SnSSe in P3m1 / PBE+D3(BJ) / ΔHf: -0.45 eV atom⁻¹
AgCl (silver(I) chloride), (001)-oriented slab, ~11 Å thick, outermost Ag replaced by Cu / r2SCAN meta-GGA / electron affinity χ: 4.50 eV